Computed values

near-interface N vacancy with incorporated F in the Si2N2O/Si(001) stack, 0.2 Å deep in Si, measured from interface 1
functional: HSE06
remark: one site in one model; the defect moves or rebonds away from this site; not checked against measurements
passivation reaction energy referenced to molecular F2 (E_F at Si mid-gap, negative = exothermic): -4.24 eV
E(products) − E(reactants) for passivation by HF yielding 1/2 H2, with ε_F at silicon midgap: -1.33 eV

bare Mo(110), surface Mo atom (bonded to 10 Mo, and to 2 C and O of the adsorbate; 0.2 Å above the adsorbate-free surface's top heavy atom) beside the adsorbed product of the step CCTBA → CO* + C11H10Co2O5* (CCTBA dissociates at its Co-C bond), coverage 0.89 per nm²
functional: PBEsol ΔSCF on r2SCAN+rVV10 geometries
remark: its lab check passed, but had no case like this; the product may have lower forms
Mo 3d5/2 binding energy (referenced to the Fermi level, calibrated to one measured line): 227.90 eV
ΔBE(Mo 3d5/2) vs. the substrate peak: 0.01 eV

the reaction CoCp(CO)2(g) + Si2H6(g) → CoSi2(s) + CpH(g) + 2 CO(g) + 5/2 H2(g)
functional: ωB97M(2) with measured sublimation enthalpies and rev-vdW-DF2's formation energy of the solid
remark: the same calculation in ωB97M-V missed its lab check
enthalpy of reaction at 298 K: 0.99 eV

β-Si3N4(10-10) with 4.5 NH2 and 4.5 NH per nm², after replacing 4.5 NH2 per nm² by Br, 1.32 nm² cell
functional: r2SCAN+rVV10
remark: from a provisional projection
initial-state average ICOHP of the back bonds to N left unbroken, for surface Si that gains 1 added Br neighbours: -8.15 eV
final-state average ICOHP of the unbroken back bonds to N of surface Si atoms having 1 added Br neighbors: -8.10 eV

HBr/In2O3(111) (bixbyite phase, coverage 5.1 nm⁻², clean starting surface), surface area of 1.78 nm² per cell
functional: RPBE//r2SCAN+rVV10
remark: a rebuilt layer, which a real surface needn't reach
change in the vacuum level from the unmodified surface, with potentials aligned deep in the slab: 0.88 eV

β-ZrF4(-111), reaction Zr* + 4 F* + 4 H2(g) → Zr vacancy + ZrH4(g) + 4 HF(g) at a top Zr atom (originally bonded to 6 F), 1.80 nm² cell
functional: r2SCAN+rVV10
remark: this method missed its lab check on which materials etch
overall energy of reaction per atom etched: 12.43 eV

Si (space group No. 227), 30° Shockley partial dislocation with an Ar interstitial, Burgers vector 1/6⟨112⟩, line along ⟨110⟩, glide plane (111), core structure: glide set, with its core atoms paired along the line, one defect per 15.4 Å of line
functional: r²SCAN
remark: this method missed its lab check
segregation energy to the dislocation for charge state 0, sign chosen so that positive means attraction: 4.19 eV

In2O3 (Ia-3) doped with bromine to 9.5×10²⁰ cm⁻³ (2.08% of the oxygen sites), neutral dopants in a periodic supercell, undoped r2SCAN lattice parameters, without SOC
functional: LAK on r2SCAN geometries
remark: the same calculation in HSE06 missed its lab check
theoretical dopant-induced band-gap change ΔE_g between host-derived band edges: 0.036 eV

a-InGaZnO (In:Ga:Zn = 2:1:2), O atom (bonded to 2 Ga and 1 Zn; 3.82 Å from the defect) at interstitial H (charge +1; as a hydroxyl; nearest metals Zn at 2.5 Å, In at 2.7 Å, Zn at 2.7 Å, In at 2.8 Å and In at 3.5 Å)
functional: HSE06 on r2SCAN geometries
remark: such values missed their lab check; a learned potential made the glass; includes a lasting rearrangement of the glass
NQCC C_Q for ¹⁷O: 4.98 MHz

ligand release Al(N(CH3)2)Br* → AlBr* + N(CH3)2* on the Al-terminated D023 ZrAl3(110) slab
functional: optB88-vdW//rev-vdW-DF2
remark: the same calculation in rev-vdW-DF2 missed its lab check
activation barrier relative to the adsorbed reactant: 0.92 eV

4-atom Fe cluster on TiN(111) capped by 1 ML F occupying the N sites of the following layer, lowest-energy non-flat-lying structure
functional: r2SCAN+rVV10
remark: an idealized termination
shortest Fe-Fe bond length in the cluster: 2.29 Å
shortest adsorbate–F(surface) distance: 2.08 Å
Q_Bader of the cluster: 0.59 e
cluster net spin magnetic moment from Hirshfeld analysis: 13.2 Bohr magnetons
metal–support adhesion energy of the whole cluster, with the free cluster held in its adsorbed shape (positive if bound): 0.61 eV

hydroxylated m-ZrO2(-111) at a bridging OH coverage of 4.5 nm⁻², surface O atom (bonded to 2 Zr; 0.4 Å below the adsorbate-free surface's top heavy atom) beside the adsorbed product of the step O-H* + (O)2Zr(C5H5)(NMe2)* → (O)3Zr(C5H5)* + HNMe2 (earlier: ZrCp(NMe2)3 binds at O-H and loses NMe2 as HNMe2, then the grafted group loses NMe2 as HNMe2 to another O-H), coverage = 0.75/nm2
functional: r2SCAN on r2SCAN+rVV10 geometries
remark: the product may have lower forms
ground-state q_Bader(O): -1.21 e
O Bader charge (core-hole state, incl. hole charge): -0.75 e